aqueous cleavage of the Ga-O bond of Ga(OH)2(H2O)-OSn(OH)3 (a cluster model of an oxide of In, Ga, Zn or Sn, such as IGZO or ITO) by HF2⁻, plus 3 explicit H2O, etchant conc. 1 M, route beginning with attachment of the incoming group to the metal | r2SCAN-D4/SMD//B3LYP-D4 (remark: this method missed its lab check; includes the metal's uptake of water; the metal may hold too few waters; forms with a further bridge, which can be much lower, were left out) | G(first intermediate) − G(separated reactants) at 25 °C (intermediate with the bond intact and a new non-water group on the metal): -99.5 kJ/mol | ΔG(separated reactants → TS2) for Ga–F bond formation with transfer of H at 25 °C: -96.8 kJ/mol | free energy of intermediate 2, with the bond unbroken and a new non-aqua ligand on the metal centre, relative to the isolated reactants at 25 °C: -124.5 kJ/mol | free energy of the third transition state (Ga-O bond breaking) with respect to the isolated reactants at 25 °C: -85.8 kJ/mol
aqueous cleavage of the Si-O bond of Si(OSi(OH)3)2F-OSi(OH)3 (a cluster model of SiO2) by OH⁻, associative attack at 1 molar etchant, with 3 more water molecules included explicitly | ωB97M-V/SMD//B3LYP-D4 (remark: this method missed its lab check) | Gibbs energy change from the separated reactants to the first intermediate (adduct) at 25 °C: 3.6 kJ/mol | free energy of intermediate 2 (an adduct) with respect to the isolated reactants at 25 °C: -40.4 kJ/mol | free energy of the third transition state (Si-O bond breaking) with respect to the isolated reactants at 25 °C: -14.1 kJ/mol